Within r2SCAN, the point defect Au_Pt in Pt (platinum) (I4/mmm) (1 in 32) is found to have a length of lattice vector a of 3.383 Å, a c lattice constant of 2.716 Å, a mean distance between the dopant and its 10 nearest neighbours of 2.765 Å and a volume change per atom of 0.415 %.